First-principles data

crystal & symmetry & system & functional & result \\
\hline
ZnCd$_2$BeTe$_4$ & #160 & (0001) in-plane biaxial strain of +2% & PBEsol & E$_{strained}$ − E$_{unstrained}$ 5.772 meV atom⁻¹; mean in-plane stress σ$_∥$ (positive = tensile) 1.537 GPa \\
CaC2-type barium dioxide & - & [100] axis strained uniaxially by -1% & PBEsol & E$_{strained}$ − E$_{unstrained}$ 0.583 meV atom⁻¹; longitudinal stress in uniaxial tension (+) or compression (−) -1.000 GPa \\
tetragonal platinum monosulfide & - & [100] axis strained uniaxially by -1.5% & r2SCAN & E$_{strained}$ − E$_{unstrained}$ 2.180 meV atom⁻¹; longitudinal stress in uniaxial tension (+) or compression (−) -2.490 GPa \\
InY$_5$N$_6$ & #10 & (010) in-plane biaxial strain of +2.4% & r2SCAN+D3(BJ) & E$_{strained}$ − E$_{unstrained}$ 18.19 meV atom⁻¹; mean in-plane stress σ$_∥$ (positive = tensile) 8.277 GPa \\